crystal  space group  theory  structural energy difference relative to the Ama2 form [meV/atom]
α-cristobalite silicon(IV) oxide  P41212, #92  SevenNet-l3i5 (machine-learned potential)  1.59